Simulation summary

Q: What does PBEsol give for Ru2Pt2CuAgAl12 [I4mm] (remark: doubtful: the cell and its end members may not have kept one structure)?
A: The RuPtCuAl6–RuPtAgAl6 mixing energy (P4mm endmembers as reference) is -0.769 meV/atom.